{"compound": "Ca(OH)2 on HgI2", "method": "r2SCAN+rVV10 with HSE06 band edges", "conduction band offset (Ca(OH)2 relative to HgI2) [eV]": 2.92}
{"compound": "WSSe/MoTe2 bilayer", "method": "r2SCAN+rVV10 with HSE06 band edges", "conduction band offset (WSSe relative to MoTe2) [eV]": 0.376}